{"compound": "orthorhombic CdInSbTe(100)", "space_group": "Pmn21", "method": "r²SCAN+rVV10", "E_surf [J/m2]": 0.46}
{"compound": "TlTbTe2", "space_group": "R-3m", "method": "r²SCAN+rVV10", "ΔE_f [eV atom⁻¹]": -1.24}